Calculations on the gas-phase reaction NbF4I → NbF4 + I with a collision-limit estimate on r2SCAN-D4//PBE0-D3(BJ) (remark: not checked against measurements) yield an upper-bound log10 k(p→∞) at 200 °C, with k in s⁻¹ of -8.5, an upper-bound log10 k(p→∞) at 300 °C, with k in s⁻¹ of -4.1 and an upper-bound log10 k(p→∞) at 400 °C, with k in s⁻¹ of -1.0.
Calculations on the gas-phase reaction AlMe2(dmae) → AlMe2 + dmae (dmae: 2-dimethylaminoethoxo) with a collision-limit estimate on PBE0-D3(BJ) (remark: not checked against measurements) yield an upper-bound log10 k(p→∞) at 200 °C, with k in s⁻¹ of -38.4, an upper-bound log10 k(p→∞) at 300 °C, with k in s⁻¹ of -28.1 and an upper-bound log10 k(p→∞) at 400 °C, with k in s⁻¹ of -20.9.
With a collision-limit estimate on ωB97M-V//PBE0-D3(BJ), we obtain for the gas-phase reaction SbHMe2 → SbMe2 + H (remark: not checked against measurements) an upper-bound log10 k(p→∞) at 200 °C, with k in s⁻¹ of -14.0, an upper-bound log10 k(p→∞) at 300 °C, with k in s⁻¹ of -8.7 and an upper-bound log10 k(p→∞) at 400 °C, with k in s⁻¹ of -5.0.
With a collision-limit estimate on ωB97M-V//PBE0-D3(BJ), we obtain for the gas-phase reaction Ag(iPrCp) → Ag + iPrCp (remark: not checked against measurements) an upper-bound log10 k(p→∞) at 200 °C, with k in s⁻¹ of 1.1, an upper-bound log10 k(p→∞) at 300 °C, with k in s⁻¹ of 3.9 and an upper-bound log10 k(p→∞) at 400 °C, with k in s⁻¹ of 5.8.
Calculations on the gas-phase reaction CuCl(PH3) → CuCl + PH3 with a collision-limit estimate on PBE0-D3(BJ) (remark: not checked against measurements) yield an upper-bound log10 k(p→∞) at 200 °C, with k in s⁻¹ of -1.7, an upper-bound log10 k(p→∞) at 300 °C, with k in s⁻¹ of 1.6 and an upper-bound log10 k(p→∞) at 400 °C, with k in s⁻¹ of 3.9.
Calculations on the gas-phase reaction YMe3 → YMe2 + Me with a collision-limit estimate on PBE0-D3(BJ) (remark: not checked against measurements) yield an upper-bound log10 k(p→∞) at 200 °C, with k in s⁻¹ of -11.5, an upper-bound log10 k(p→∞) at 300 °C, with k in s⁻¹ of -6.4 and an upper-bound log10 k(p→∞) at 400 °C, with k in s⁻¹ of -2.8.
Calculations on the gas-phase reaction NH2Br → NH2 + Br with a collision-limit estimate on ωB97M-V//PBE0-D3(BJ) (remark: not checked against measurements) yield an upper-bound log10 k(p→∞) at 200 °C, with k in s⁻¹ of -6.7, an upper-bound log10 k(p→∞) at 300 °C, with k in s⁻¹ of -2.7 and an upper-bound log10 k(p→∞) at 400 °C, with k in s⁻¹ of 0.1.
Calculations on the gas-phase reaction Fe(C2Me2)(CO)4 → Fe(CO)4 + butyne (C2Me2: 2-butyne, butyne: 2-butyne) with a collision-limit estimate on r2SCAN-D4//PBE0-D3(BJ) (remark: not checked against measurements; a ground state's spin is unsure) yield an upper-bound log10 k(p→∞) at 200 °C, with k in s⁻¹ of 6.5, an upper-bound log10 k(p→∞) at 300 °C, with k in s⁻¹ of 8.8 and an upper-bound log10 k(p→∞) at 400 °C, with k in s⁻¹ of 10.4.
Calculations on the gas-phase reaction SiF3(NEtMe) → SiF2(NEtMe) + F with a collision-limit estimate on PBE0-D3(BJ) (remark: not checked against measurements) yield an upper-bound log10 k(p→∞) at 200 °C, with k in s⁻¹ of -54.2, an upper-bound log10 k(p→∞) at 300 °C, with k in s⁻¹ of -41.6 and an upper-bound log10 k(p→∞) at 400 °C, with k in s⁻¹ of -32.8.
Calculations on the gas-phase reaction Mo(Me-amd)3 → Mo(Me-amd)2 + Me-amd (Me-amd: N,N'-dimethylacetamidinato) with a collision-limit estimate on r2SCAN-D4//PBE0-D3(BJ) (remark: not checked against measurements) yield an upper-bound log10 k(p→∞) at 200 °C, with k in s⁻¹ of -17.1, an upper-bound log10 k(p→∞) at 300 °C, with k in s⁻¹ of -10.7 and an upper-bound log10 k(p→∞) at 400 °C, with k in s⁻¹ of -6.1.
Calculations on the gas-phase reaction CdEt2 → CdEt + Et with a collision-limit estimate on ωB97M-V//PBE0-D3(BJ) (remark: not checked against measurements) yield an upper-bound log10 k(p→∞) at 200 °C, with k in s⁻¹ of -6.4, an upper-bound log10 k(p→∞) at 300 °C, with k in s⁻¹ of -1.8 and an upper-bound log10 k(p→∞) at 400 °C, with k in s⁻¹ of 1.3.
With a collision-limit estimate on ωB97M-V//PBE0-D3(BJ), we obtain for the gas-phase reaction V(SH)4 → V(SH)3 + SH (remark: not checked against measurements; unsure, as CCSD(T) disagrees) an upper-bound log10 k(p→∞) at 200 °C, with k in s⁻¹ of -6.9, an upper-bound log10 k(p→∞) at 300 °C, with k in s⁻¹ of -2.5 and an upper-bound log10 k(p→∞) at 400 °C, with k in s⁻¹ of 0.6.
Calculations on the gas-phase reaction Mg(acac)2(NH3) → Mg(acac)2 + NH3 (acac: acetylacetonato) with a collision-limit estimate on ωB97M-V//PBE0-D3(BJ) (remark: not checked against measurements) yield an upper-bound log10 k(p→∞) at 200 °C, with k in s⁻¹ of 10.3, an upper-bound log10 k(p→∞) at 300 °C, with k in s⁻¹ of 11.3 and an upper-bound log10 k(p→∞) at 400 °C, with k in s⁻¹ of 12.0.
Calculations on the gas-phase reaction [Ba(OMe)2]2 → 2 Ba(OMe)2 with a collision-limit estimate on ωB97M-V//PBE0-D3(BJ) (remark: not checked against measurements) yield an upper-bound log10 k(p→∞) at 200 °C, with k in s⁻¹ of -2.3, an upper-bound log10 k(p→∞) at 300 °C, with k in s⁻¹ of 1.7 and an upper-bound log10 k(p→∞) at 400 °C, with k in s⁻¹ of 4.5.
With a collision-limit estimate on PBE0-D3(BJ), we obtain for the gas-phase reaction [Mg(OtBu)2]2 → 2 Mg(OtBu)2 (remark: not checked against measurements) an upper-bound log10 k(p→∞) at 200 °C, with k in s⁻¹ of -13.8, an upper-bound log10 k(p→∞) at 300 °C, with k in s⁻¹ of -7.9 and an upper-bound log10 k(p→∞) at 400 °C, with k in s⁻¹ of -3.8.
Calculations on the gas-phase reaction YBr2 → YBr + Br with a collision-limit estimate on ωB97M-V//PBE0-D3(BJ) (remark: not checked against measurements) yield an upper-bound log10 k(p→∞) at 200 °C, with k in s⁻¹ of -29.5, an upper-bound log10 k(p→∞) at 300 °C, with k in s⁻¹ of -21.7 and an upper-bound log10 k(p→∞) at 400 °C, with k in s⁻¹ of -16.3.
With a collision-limit estimate on ωB97M(2)//PBE0-D3(BJ), we obtain for the gas-phase reaction SiMeCl3 → SiMeCl2 + Cl (remark: not checked against measurements) an upper-bound log10 k(p→∞) at 200 °C, with k in s⁻¹ of -34.2, an upper-bound log10 k(p→∞) at 300 °C, with k in s⁻¹ of -25.2 and an upper-bound log10 k(p→∞) at 400 °C, with k in s⁻¹ of -18.9.
With a collision-limit estimate on ωB97M-V//PBE0-D3(BJ), we obtain for the gas-phase reaction [In(NEtMe)]2 → 2 In(NEtMe) (remark: not checked against measurements) an upper-bound log10 k(p→∞) at 200 °C, with k in s⁻¹ of 6.5, an upper-bound log10 k(p→∞) at 300 °C, with k in s⁻¹ of 8.8 and an upper-bound log10 k(p→∞) at 400 °C, with k in s⁻¹ of 10.4.
With a collision-limit estimate on ωB97M(2)//PBE0-D3(BJ), we obtain for the gas-phase reaction ZrF4(NH2Me) → ZrF4 + MeNH2 (remark: not checked against measurements) an upper-bound log10 k(p→∞) at 200 °C, with k in s⁻¹ of 5.8, an upper-bound log10 k(p→∞) at 300 °C, with k in s⁻¹ of 7.9 and an upper-bound log10 k(p→∞) at 400 °C, with k in s⁻¹ of 9.3.
With a collision-limit estimate on CCSD(T)//PBE0-D3(BJ), we obtain for the gas-phase reaction ZrMe3 → ZrMe2 + Me (remark: not checked against measurements; a ground state's spin is unsure) an upper-bound log10 k(p→∞) at 200 °C, with k in s⁻¹ of -17.1, an upper-bound log10 k(p→∞) at 300 °C, with k in s⁻¹ of -11.1 and an upper-bound log10 k(p→∞) at 400 °C, with k in s⁻¹ of -6.9.
With a collision-limit estimate on CCSD(T)//PBE0-D3(BJ), we obtain for the gas-phase reaction InF3(NH3) → InF3 + NH3 (remark: not checked against measurements) an upper-bound log10 k(p→∞) at 200 °C, with k in s⁻¹ of 1.5, an upper-bound log10 k(p→∞) at 300 °C, with k in s⁻¹ of 4.2 and an upper-bound log10 k(p→∞) at 400 °C, with k in s⁻¹ of 6.1.
With a collision-limit estimate on ωB97M-V//PBE0-D3(BJ), we obtain for the gas-phase reaction AlMe2(SiH3) → AlMe(SiH3) + Me (remark: not checked against measurements) an upper-bound log10 k(p→∞) at 200 °C, with k in s⁻¹ of -20.3, an upper-bound log10 k(p→∞) at 300 °C, with k in s⁻¹ of -13.6 and an upper-bound log10 k(p→∞) at 400 °C, with k in s⁻¹ of -8.9.
With a collision-limit estimate on ωB97M-V//PBE0-D3(BJ), we obtain for the gas-phase reaction Ag(hfac)(NMe3) → Ag(hfac) + NMe3 (hfac: hexafluoroacetylacetonato) (remark: not checked against measurements) an upper-bound log10 k(p→∞) at 200 °C, with k in s⁻¹ of 6.3, an upper-bound log10 k(p→∞) at 300 °C, with k in s⁻¹ of 8.4 and an upper-bound log10 k(p→∞) at 400 °C, with k in s⁻¹ of 9.9.
Calculations on the gas-phase reaction InCl2(OtBu) → InCl2 + OtBu with a collision-limit estimate on ωB97M-V//PBE0-D3(BJ) (remark: not checked against measurements) yield an upper-bound log10 k(p→∞) at 200 °C, with k in s⁻¹ of -13.0, an upper-bound log10 k(p→∞) at 300 °C, with k in s⁻¹ of -7.3 and an upper-bound log10 k(p→∞) at 400 °C, with k in s⁻¹ of -3.2.